At the DFT (r2SCAN) level, a defect pair of an iron dopant on a gallium site and a phosphorus dopant on a nitrogen site in wurtzite gallium mononitride (charge 0, C3v symmetry, atom: the defect's P, with 3 Ga and 1 Fe as neighbours) shows a largest principal self-force constant with all other atoms frozen of 20.0 eV/Å², a self-force constant along the middle principal axis with the rest of the lattice frozen of 19.8 eV/Å² and a minimum principal value of the onsite force-constant tensor Φ_ii (all other atoms clamped) of 19.0 eV/Å².

At the hybrid DFT (HSE06) level, a defect pair of a fluorine dopant on an oxygen site and a titanium dopant on a zirconium site in monoclinic zirconium(IV) oxide (#14) (charge -1, spin 1, on the O site with 3 Zr at a mean 2.09 Å, about C1 symmetry, nucleus: O with 2 Zr at 1.99 to 2.07 Å and 1 Ti at 2.14 Å, 2.14 Å from the atom with the most spin) shows a ¹⁷O A-tensor eigenvalue of smallest magnitude of 2.93 MHz, an intermediate-magnitude principal value of the ¹⁷O hyperfine tensor of 3.64 MHz, a ¹⁷O principal hyperfine coupling constant (largest in magnitude) of 4.41 MHz and a core-polarization contribution to the ¹⁷O isotropic hyperfine coupling constant of -0.07 MHz.